First-principles data

Calculations on TlAlTe₂ in I4/mcm, No. 140 with PET-OMAD-S (machine-learned potential) yield a lowest zone-centre optic mode frequency (negative when imaginary) of 23.83 cm^-1.